Simulation summary

monoclinic Al₈CoTi₃ (P2/m, #10), neutral Al vacancy defect (Vac_Al) (site 4 of 5), 24-atom cell | LDA | density of states within about 0.4 eV of the Fermi level: 0.608 states/eV per atom
MgAg2MnO4 (P2/m), neutral Ag vacancy (site 1 of 2), 32-atom cell | r²SCAN | mean outward shift of the defect site's first shell of neighbours: 0.064 Å | largest shift of a host atom: 0.079 Å
monoclinic Zn₄Cd₄SSe₇ (Pm, #6), Hg replacing Cd (Hg_Cd) (site 4 of 4), 1 in 8 | HSE06 | theoretical widest gap near the Fermi level: 1.700 eV | theoretical gap between filled and empty levels: 1.700 eV
orthorhombic SnGa₂Ti₅ (Fmmm, #69) | HSEsol | density of states within about 0.4 eV of the Fermi level: 0.682 states/eV per atom
gamma-TiAl (P4/mmm), Lu substituting for Ti, 1 in 16 | HSE06 | density of states within about 0.4 eV of the Fermi level: 0.586 states/eV per atom
orthorhombic NiPt₅ (Cmmm, #65), (010)-oriented surface, 5.8 Å film | GGA-PBEsol | surface energy: 2.10 J/m2
orthorhombic TiHfSc₁₄ (Amm2, #38), neutral Hf interstitial (Hfᵢ), 32-atom cell | GGA-PBEsol | density of states within about 0.4 eV of the Fermi level: 1.444 states/eV per atom
monoclinic Cu₄Ni₃Hf₂ (C2/m, #12), Zr replacing Hf (Zr_Hf), 1 in 8 | r²SCAN | substitution energy: 0.06 eV
PdAuCuSn4 (P2/m) | GGA-PBEsol | volume: 21.4 Å³/atom
tetragonal PdRhFe (P4/nmm, #129), (110)-oriented surface, 3.8 Å film | PBEsol+SOC (remark: doubtful) | net magnetic moment: 1.36 μB/atom
tetragonal Sn₄AuNi (P4/mmm, #123), neutral C interstitial defect (Cᵢ), 24-atom cell | r2SCAN+rVV10 | density of states within about 0.4 eV of the Fermi level: 0.416 states/eV per atom
orthorhombic CoCuLuAsP (C222₁, #20) | GGA-PBEsol | volume: 14.5 Å³/atom
tetragonal Hg₂AgBSe₄ (I-4, #82), Sb replacing Hg (Sb_Hg) (site 1 of 2), 1 in 8 | N12 (remark: doubtful: it includes the strain energy of another functional's geometry) | substitution energy: 1.00 eV
trigonal ZnCaO₂ (P3₁21, #152), (10-10)-oriented surface, 6.3 Å film | HSE06 | mean distance to the nearest neighbour: 1.954 Å | distance between the film's outermost nuclei: 4.924 Å | shortest distance between two atoms: 1.815 Å
tetragonal Al₂Nb₂Ti (P4/mbm, #127), neutral H interstitial defect (Hᵢ), 30-atom cell, from the pure elements | GGA-PBEsol | formation energy: -1.13 eV
tetragonal Co₅Rh₄ (I4/mmm, #139), (100)-oriented surface, 7.7 Å film | HSE06 (remark: doubtful: it includes the strain energy of another functional's geometry) | surface energy: 2.16 J/m2
PtAg15 (P-6m2), neutral Ag interstitial, 32-atom cell | v2-sregTM | density of states within about 0.4 eV of the Fermi level: 0.285 states/eV per atom
Y2CS (P63/mmc), (11-20) surface, 9.2 Å film | EV93 | electron affinity: 2.62 eV
tetragonal SrGeN₂ (I-42d, #122), (110)-oriented surface, 6.0 Å film | vdW-DF-cx | ionization energy: 3.50 eV
monoclinic Zn₃Au₂Y₂ (C2/m, #12) | HSE12 | theoretical band gap: 0.00 eV
rhombohedral In₂Zn₂S₅ (R3m, #160), P replacing S (P_S) (next to 1 Zn), 1 in 20 | rev-vdW-DF2 (remark: doubtful: the moment doesn't fit the electron count, so bands are partly filled on this k-mesh) | net spin moment of the cell: 0.569 μB | largest spin moment on one atom: 0.113 μB
AuSrP, (100)-oriented slab, about 8 Å thick (on the ordered crystal's own axes), with Hg for the outermost Au | MS1 | work function: 3.10 eV
trigonal Al₈LaMg₃ (P3m1, #156) | SG4 | formation energy: -0.14 eV/atom
tetragonal InCuPd₂ (I4/mmm, #139), (100)-oriented surface, 8.1 Å film | r²SCAN | work function: 4.45 eV